{"compound": "alpha-quartz GeO2", "space_group": "P3121", "system": "Al on Ge's site next to N on O's site, charge +1, spin 1/2, about C1 symmetry, nucleus: Ge with 4 O at 1.71 to 1.77 Å, 4.21 Å from the atom with the most spin", "method": "r2SCAN on HSE06 geometries", "remark": "the sign means little, as η is near 1", "e²qQ/h of ⁷³Ge [MHz]": -22.3}